First-principles data

gaseous triazole⁺, doublet, cation of: 1,2,4-triazole
functional: ωB97X-D3(BJ)
E_ZPE: 1.595 eV
lowest harmonic wavenumber ν̃_min: 512 cm-1
largest harmonic wavenumber: 3545 cm-1

TiGeSb (P4/nmm), r2SCAN structure
functional: r²SCAN + SOC + Boltzmann transport with a constant relaxation time
remark: the same calculation in r2SCAN missed its lab check on Hall coefficients for a constant mean free path; a component's sign depends on the scattering that is assumed; so anisotropic that a polycrystal's value can lie far from the mean
normal Hall coefficient at 295 K (low field along a, negative for n-type conduction): -1.38 ×10⁻¹⁰ m³/C
ordinary Hall coefficient R_0 in the low-field limit (T = 295 K, H ∥ c, negative for electrons): 2.47 ×10⁻¹⁰ m³/C
directional mean of the ordinary Hall coefficient for ω_cτ ≪ 1 at 295 K (R_H < 0 for electrons): -0.097 ×10⁻¹⁰ m³/C